Simulation summary

* CuInSn in No. 10: optB86b-vdW (remark: doubtful: it includes the strain energy of another functional's geometry) heat of formation 0.1 eV atom⁻¹
* ordered ScGa0.5Al0.5 in No. 225: PBEsol theoretical energy gap 0.0 eV